First-principles data

Cu(100) [Fm-3m] on RbF(100) [Fm-3m] by r²SCAN+rVV10 (remark: this method failed a lab check: work of separation) → work of separation 0.353 J/m^2
Cmc21 Bi2GeO5(110) on I-42d CuGaSe2(110) by r²SCAN+rVV10 with HSE06 band edges → VBO (Bi2GeO5 relative to CuGaSe2) -2.51 eV, CBO (Bi2GeO5 relative to CuGaSe2) -0.343 eV